the gas-phase ion-pair formation e⁻ + SiF2(OSiMe3) → SiF2⁻ + OSiMe3⁺ (rearranged) + e⁻
functional: CCSD(T)//ωB97X-D3(BJ)
remark: not checked against measurements
E$_{th}$ (thermochemical, 0 K): 9.52 eV

vacant Si site near the interface between a pseudomorphic Si$_{0.5}$Ge$_{0.5}$ layer and its Si(001) substrate, 7.5 Å into the Si from interface 1, at a site bonded to 4 Si
functional: HSE06
remark: one site in one model; this method missed its lab check; includes rebonding
optical (vertical) defect level for charge -1 → -2, referenced to the valence band edge of Si$_{0.5}$Ge$_{0.5}$: 0.73 eV
Franck-Condon relaxation energy in charge state -2 after the vertical transition from -1: 0.36 eV
optical (vertical) defect level for charge -2 → -1, referenced to the valence band edge of Si$_{0.5}$Ge$_{0.5}$: 0.19 eV
Franck-Condon relaxation energy in charge state -1 after the vertical transition from -2: 0.18 eV
mass-weighted distortion ΔQ (-1/-2): 6.0 amu^½ Å

wurtzite gallium(III) nitride, Mn at the Ga position next to the N vacancy (MnGa–VN), total magnetization (μB): 4 for q = +1, 5 for q = 0, metastable minimum for q = +1
functional: r²SCAN
remark: this method missed its lab check
charge-state transition level (+1/0) referenced to the VBM: 0.61 eV
charge-state transition level (+1/0) under the CBM: 1.75 eV

SiH$_2$Cl$_2$ adsorbed on the I-precovered Si-terminated C54-TiSi$_2$(111) surface (5.9 I/nm²), lateral cell area: 1.36 nm²
functional: rev-vdW-DF2
remark: the surface itself rearranges; the layer rearranges into a lower form than its reference
sum of net atomic Bader charges over the adsorbate: -0.04 e
work function change upon adsorption, ΔΦ: 0.15 eV
highest harmonic wavenumber of the adsorbate: 2211 1/cm

In-Ga-Zn oxide (amorphous, 3:2:1 metal atomic ratio), In atom (bonded to 5 O; 3.19 Å from the defect) at interstitial H (charge -1; as a hydroxyl; nearest metals Ga at 2.3 Å, Zn at 2.6 Å, In at 2.7 Å, Ga at 2.7 Å and Ga at 3.0 Å)
functional: HSE06 on r2SCAN geometries
remark: such values missed their lab check, which had only other elements; a learned potential made the glass; it may ionize in a larger cell; metals trap two of the electrons, and in HSE06 such forms are almost never as stable as charge +1
C_Q(¹¹⁵In): -138 MHz

hexagonal lanthana, Mn interstitial (Mn$_{i}$)
functional: r2SCAN with HSE06 band edges
remark: a lower state may be missing; a charge may not be stable; a further charge may be stable
minimum stable charge q$_{min}$: -5 e

In-Ga-Zn oxide (amorphous, 2:1:2 metal atomic ratio), Ga atom (bonded to 5 O; 2.55 Å from the defect) at interstitial H (charge +1; as a hydroxyl; nearest metals Zn at 2.5 Å, Zn at 2.5 Å, Ga at 2.5 Å, In at 2.7 Å and In at 3.2 Å)
functional: r²SCAN
remark: not checked against measurements; a learned potential made the glass; without the cell's charged background, about 0.2 eV higher per unit of positive charge; with the core hole its sign may differ
initial-state ΔBE(Ga 1s) vs. the Ga mean in the defect-free film: 0.50 eV
change in the atom's initial-state Ga 1s binding energy on introducing the defect: 0.09 eV

SiMe4 adsorbed on bare Pd(111), associative (non-dissociative) adsorption at 0.95 nm⁻²
functional: r2SCAN+rVV10
adsorbate charge state from Bader charge analysis (net charge, electron gain negative): 0.02 e
adsorption-induced work function change: -0.55 eV

(001)-oriented polar orthorhombic Hf$_{0.5}$Zr$_{0.5}$O$_2$ (space group Pca2_1) between short-circuited (110)-oriented tungsten electrodes, 8 cation planes thick, ordered alloy, bcc W strained to fit the film, abrupt single-domain model, polarization counted from cubic fluorite, with Pt in place of the metal of the electrode's first plane at its top interface, polarized away from the top interface, at the interface that the polarization points away from
functional: r2SCAN+rVV10
remark: not checked against measurements; an electrode reconstructed
areal density of Zr(film)–Pt(electrode) contacts: 8.8 per nm²
length of the shortest contact between zirconium in the film and platinum in the electrode: 3.29 Å
⟨d⟩ of Zr(film)–Pt(electrode) contacts: 3.52 Å

an NbOI2-type monolayer of NbOI2, at +2% strain along the halogen-bridged axis with the other axis held, relaxed from a polar start
functional: r²SCAN
remark: the same calculation in r2SCAN+rVV10 missed its lab check
metal off-centring along the M–O chain axis: 0.132 Å

Mg-substituted BAs (F-43m, 1.56% Mg occupancy on the B site, 5.7×10²⁰ cm⁻³), neutral dopants in a periodic supercell, undoped r2SCAN lattice parameters, without SOC
functional: r²SCAN
remark: not checked against measurements
number of free holes contributed by each dopant atom: 1

one-layer-thick 2D WSe$_2$, one impact of a neutral 25 eV Xe atom, perpendicular impact aimed 0.51 Å off the topmost Se and 1.48 Å off W 1.7 Å under the top, slab held at 0 K, depths counted downward from the highest host atom, negative above it
functional: r2SCAN molecular dynamics
remark: one trajectory, not a mean
potential energy change at 532.7 fs: 13.95 eV

Si-rich a-SiN:H with 13 at.% H (Si$_{52}$N$_{56}$H$_{16}$ model), reaction Si-N + HCl → Si-Cl + H-N of one molecule with one Si-N bond, at one 1.73 Å bond picked as typical, with the attacked Si bonded to 1 H, 2 N and 1 Si, and the leaving N to 3 Si at angles of 108° and 127° to the bond
functional: transition-state theory on r2SCAN+rVV10
remark: not checked against measurements; the glass is a bond-switching model; may be several orders of magnitude too high; the highest of 2 saddles; rough, as the saddle's unstable mode wasn't resolved; the attacked bond doesn't fully break; a higher saddle may lie on the way; no tunnelling or back reaction
base-10 logarithm of the unimolecular rate constant in s⁻¹ for reaction of the pre-reactive complex at 25 °C: -18.8
base-10 logarithm of the per-bond reaction rate in s⁻¹ under equilibrium with the gas phase (p = 1 bar, T = 25 °C): -19.2

α-cristobalite SiO2(101) with 4.9 single silanols per nm², reaction O-SiH2(SiH3)* + H2O → O-SiH2(OH)* + SiH4 (co-reactant's ligand exchange; following O-H* + Si3H8 → O-SiH2(SiH3)* + SiH4; the grafted Si is bonded to one O of the surface), 1.63 nm² cell
functional: transition-state theory on HSE06-D3(BJ)//r2SCAN+rVV10 with a ωB97M-V cluster correction
remark: r2SCAN+rVV10 missed its lab check on barriers
log10 of the gas-surface reaction rate per available site (s⁻¹) at a reactant partial pressure of 1 Torr and 100 °C: -11.0
log10 of the gas-surface reaction rate per available site (s⁻¹) at a reactant partial pressure of 1 Torr and 200 °C: -8.5
log10 of the gas-surface reaction rate per available site (s⁻¹) at a reactant partial pressure of 1 Torr and 300 °C: -6.9
log10 of the gas-surface reaction rate per available site (s⁻¹) at a reactant partial pressure of 1 Torr and 400 °C: -5.7
decadic logarithm of the unimolecular rate constant (s⁻¹) for reaction of the adsorbed complex at 100 °C: -8.9
decadic logarithm of the unimolecular rate constant (s⁻¹) for reaction of the adsorbed complex at 200 °C: -4.7

bare wurtzite ZnO(10-10), reaction H2O → OH* + H* (dissociative adsorption), 1.34 nm² cell
functional: r2SCAN+rVV10
remark: charges from the smooth valence density
q$_{Bader}$(reacting Zn) at the TS: 1.29 e
q$_{Bader}$(reacting H) at the TS: 0.64 e

bilayer of GaSe-type GaInSe2 (Se-In-Ga-Se from the bottom) on GaSe-type GaInSe2 (Se-Ga-In-Se from the bottom) midway between AbbA BaaB and AbbA CbbC stacking, stacking listed bottom to top, anions in uppercase
functional: r2SCAN+rVV10
remark: not checked against measurements
energy relative to AbbA BaaB stacking: 16.19 meV per unit cell
van der Waals gap (distance between facing atomic planes): 3.315 Å

N$_2$O adsorbed on the Ru(0001) surface precovered with 2.9 × 10^14 CH$_2$CHCH$_2$/cm², lateral cell area: 1.02 nm²
functional: rev-vdW-DF2
remark: this method missed its lab check on clean surfaces
adsorption energy ΔE$_{ads}$ (exothermic negative): -1.56 eV

ZB indium(III) phosphide, P-on-In antisite defect next to Si at the In position (PIn–SiIn), charge +2, spin 1/2, about Cs symmetry, nucleus: In with 4 P at 2.54 to 2.63 Å, 6.7 Å from the atom with the most spin
functional: HSE06
remark: the isotropic part lacks core polarization
isotropic hyperfine coupling constant a$_{iso}$ for ¹¹⁵In: 125 MHz
anisotropic ¹¹⁵In hyperfine interaction constant b (A∥ = a + 2b): 12.2 MHz

otherwise clean Ge(001)-2×1 with in-plane strain ε∥ = −1.5%, reaction SiH3* → SiH2* + H* (decomposition of an adsorbed fragment; the group's H moves to a surface Ge atom that is two bonds from its site, and its Si atom bonds to a surface Ge atom that is two bonds from its site) at the two atoms of one dimer (Ge-SiH3 and Ge-H), lateral cell area of 2.48 nm²
functional: RPBE//r2SCAN+rVV10
remark: not checked against measurements
best-site reaction energy to the product, among the sites sampled: 0.01 eV

InAlP2 (P-4m2), interstitial Ta, with the pure elements as reservoirs
functional: r2SCAN with HSE06 band edges
remark: a lower state may be missing; not checked against measurements
E$_{form}$ (E$_F$ at midgap): 3.85 eV
defect charge state q (E$_F$ at midgap): 1 e

Ti5Si3 (P63/mcm), Mn5Si3-type structure, in tension along [0001], other stresses relaxed
functional: r²SCAN
remark: this method missed its lab check; run without spin, though a magnetic state lies lower at the highest stress; in r2SCAN an instability sets in before the peak
theoretical tensile strength, taken at the first true-stress peak: 25.8 GPa
normalised ideal strength σ$_{id}$/E: 0.095

calcium-doped HfO$_2$ in the polar Pca2_1 phase, Ca on 6.25% of cation sites with compensating V_O on 3.12% of O sites, (001) film with ε$_{xx}$ = ε$_{yy}$ = -2% in the film plane, one Hf$_{30}$Ca$_2$O$_{62}$ SQS supercell, homogeneous reversal, former spacer layers carrying the polarization afterwards and former polar layers acting as spacers
functional: PBEsol
remark: not checked against measurements
ferroelectric switching energy barrier: 72.4 meV per formula unit
energy of the switched state relative to the initial state, with the dopant sites unchanged: 54.7 meV per formula unit
half of the polarisation reversal 2P_s along the c-axis: 52.2 μC/cm²

gaseous MgH(OH), name: hydrido(hydroxo)magnesium
functional: binary-encounter-Bethe (BEB) theory on G0W0 levels//ωB97X-D3(BJ)
remark: this method missed its lab check
σ$_{max}$ (total electron-impact ionization): 5.50 Å²

HfZrO4 (Pc), C on O's site, on the O site with 2 Hf + 2 Zr neighbours at a mean 2.19 Å, and after taking an electron on the O site with 2 Hf + 2 Zr neighbours at a mean 2.19 Å, net spin 0 μB at charge +4 and 1 μB at charge +3, in a metastable form at charge +3
functional: HISS
remark: it has rearranged away from the named sites; such values missed their lab check
E$_{em}$^vert (e⁻ capture, initial q = +4): 0.34 eV
vertical defect-to-conduction-band transition energy, initial charge +3: 2.96 eV